DFT results

r2SCAN+rVV10//rev-vdW-DF2 run on Al(N(CH3)2)3 adsorbed on Al/Sc-terminated Al3Sc(111) precovered with 7.9 Br per nm², surface cell area 2.03 nm² (remark: the same calculation in rev-vdW-DF2 missed its lab check on clean surfaces; it binds differently on the clean surface) finished: ΔE_ads relative to the clean surface (positive = weaker adsorption) = 1.36 eV
optB88-vdW//rev-vdW-DF2 run on HI on Cl-precovered Ir(111) (7.8 Cl/nm²), surface cell area 1.03 nm² (remark: the same calculation in rev-vdW-DF2 missed its lab check on clean surfaces; the layer rearranges into a higher form than its reference, and a lower one may exist; an adsorbed state may be short-lived; the search may have missed a lower arrangement of the layer) finished: ΔE_ads relative to the clean surface (positive = weaker adsorption) = 0.28 eV
optB88-vdW//rev-vdW-DF2 run on CH3O on C6H6/Mo(321) at a precoverage of 1.2 C6H6/nm², surface cell area 1.67 nm² (remark: the same calculation in rev-vdW-DF2 missed its lab check on clean surfaces; the clean surface's cell may differ in width) finished: ΔE_ads relative to the clean surface (positive = weaker adsorption) = 0.00 eV
optB88-vdW//rev-vdW-DF2 run on HCOOH adsorbed on ethylbenzene-precovered Ru(10-15) (1.8 PhEt/nm²), 1.69 nm² cell, PhEt: ethylbenzene (remark: the same calculation in rev-vdW-DF2 missed its lab check on clean surfaces; an adsorbed state may be short-lived; the clean surface's cell may differ in width) finished: ΔE_ads relative to the clean surface (positive = weaker adsorption) = 0.02 eV
r2SCAN+rVV10//rev-vdW-DF2 run on HCO adsorbate on Rh(111) precovered with acetylacetonate (acac) at an areal density of 1.3 nm⁻², 1.57 nm² cell, acac: acetylacetonate (remark: the same calculation in rev-vdW-DF2 missed its lab check on clean surfaces; an adsorbed state may be short-lived; the slab's lower magnetic state isn't used; the clean surface's cell may differ in width) finished: ΔE_ads relative to the clean surface (positive = weaker adsorption) = -0.02 eV
optB88-vdW//rev-vdW-DF2 run on SiH3N(CH3)2 adsorbed on Ni-terminated δ-Ni2Si(100) (axes b < a < c) precovered with 22.9 Ni per nm², surface cell area 1.05 nm² (remark: the same calculation in rev-vdW-DF2 missed its lab check on clean surfaces; a pose with a barely broken bond is lower; an adsorbed state may be short-lived; it may split as it lands; the clean surface was searched harder than the layer) finished: ΔE_ads relative to the clean surface (positive = weaker adsorption) = 0.19 eV
optB88-vdW//rev-vdW-DF2 run on SiH3Cl adsorbate on RuSi(110) in the CsCl structure, terminated by both Ru and Si, carrying 7.2 preadsorbed Cl per nm², surface cell area 0.97 nm² (remark: the same calculation in rev-vdW-DF2 missed its lab check on clean surfaces; the layer rearranges into a higher form than its reference, and a lower one may exist; an adsorbed state may be short-lived; it may split as it lands) finished: ΔE_ads relative to the clean surface (positive = weaker adsorption) = 0.75 eV
optB88-vdW//rev-vdW-DF2 run on SiH3CH3 adsorbed on Si-terminated Mo3Si(110) precovered with 5.9 I per nm², 1.35 nm² cell (remark: the same calculation in rev-vdW-DF2 missed its lab check on clean surfaces; it binds differently on the clean surface) finished: ΔE_ads relative to the clean surface (positive = weaker adsorption) = 1.00 eV
optB88-vdW//rev-vdW-DF2 run on SiH3N(CH3)2 on diazabutadiene-precovered (0.7 iPr-dad nm⁻²) Si-terminated CoSi2(111), 1.49 nm² cell, iPr-dad: 1,4-diisopropyl-1,4-diazabutadiene (remark: the same calculation in rev-vdW-DF2 missed its lab check on clean surfaces; it may split as it lands; the clean surface's cell may differ in width) finished: ΔE_ads relative to the clean surface (positive = weaker adsorption) = 0.03 eV
rev-vdW-DF2 run on SiCl4 adsorbed on Si-terminated tetragonal MoSi2(112) precovered with 2.4 (CH3)3CN per nm², surface cell area 1.65 nm² (remark: this method missed its lab check on clean surfaces; the clean surface's cell may differ in width) finished: ΔE_ads relative to the clean surface (positive = weaker adsorption) = 0.00 eV
RPBE//rev-vdW-DF2 run on Al(CH3)2 on dmap-precovered (2.2 nm⁻²) Al-terminated θ-CuAl2(001), 1.83 nm² cell, dmap: 1-dimethylamino-2-propoxide (remark: the same calculation in rev-vdW-DF2 missed its lab check on clean surfaces; the surface itself rearranges; the clean surface's cell may differ in width) finished: ΔE_ads relative to the clean surface (positive = weaker adsorption) = 0.72 eV
r2SCAN+rVV10//rev-vdW-DF2 run on Al(CH3)3 adsorbed on Al-terminated Al3Ti(110) precovered with 8.6 CH3 per nm², 1.4 nm² cell (remark: the same calculation in rev-vdW-DF2 missed its lab check on clean surfaces; the surface itself rearranges; the layer rearranges into a lower form than its reference; an adsorbed state may be short-lived; it may split as it lands; the layer has a lower arrangement that the search missed; the layer is metastable; it binds differently on the clean surface) finished: ΔE_ads relative to the clean surface (positive = weaker adsorption) = 0.62 eV
RPBE//rev-vdW-DF2 run on SiH3SiHSiH3 on CoSi(100) (Co/Si termination) precovered by N,N′-diisopropylacetamidinate at 1.3 per nm², 1.56 nm² cell, iPr-amd: N,N'-diisopropylacetamidinate (remark: the same calculation in rev-vdW-DF2 missed its lab check on clean surfaces; the clean surface's cell may differ in width) finished: ΔE_ads relative to the clean surface (positive = weaker adsorption) = 1.57 eV
rev-vdW-DF2 run on SiH3Cl on Si-terminated NbSi2(10-12) with a preadsorbed N(CH3)2 density of 3.9 × 10¹⁴ cm⁻², surface cell area 1.53 nm² (remark: this method missed its lab check on clean surfaces; an adsorbed state may be short-lived; it binds differently on the clean surface) finished: ΔE_ads relative to the clean surface (positive = weaker adsorption) = 0.68 eV
optB88-vdW//rev-vdW-DF2 run on SiH3N(CH3)2 on NiSi(111) (Ni/Si termination) precovered by N,N′-diisopropylacetamidinate at 1.3 per nm², 1.54 nm² cell, iPr-amd: N,N'-diisopropylacetamidinate (remark: the same calculation in rev-vdW-DF2 missed its lab check on clean surfaces; an adsorbed state may be short-lived; it may split as it lands; the clean surface's cell may differ in width) finished: ΔE_ads relative to the clean surface (positive = weaker adsorption) = 0.53 eV
optB88-vdW//rev-vdW-DF2 run on Al(C2H5)3 on the Al-terminated (110) surface of γ-TiAl bearing 17.5 F atoms per nm², surface cell area 1.37 nm² (remark: the same calculation in rev-vdW-DF2 missed its lab check on clean surfaces; the surface itself rearranges; an adsorbed state may be short-lived; it may split as it lands; the layer has a lower arrangement that the search missed; the search may have missed a lower arrangement of the layer; may include a further rebuilding of the surface; it binds differently on the clean surface) finished: ΔE_ads relative to the clean surface (positive = weaker adsorption) = -0.29 eV